| formula | space group | method | remark | highest Γ-point phonon frequency [1/cm] |
|---|---|---|---|---|
| trigonal SnPb2SSe2 | P-3m1 | AM05 | without LO-TO splitting | 207 |
| In3Al2P5 | C2/m | PET-OMat-S (machine-learned potential) | without LO-TO splitting | 261 |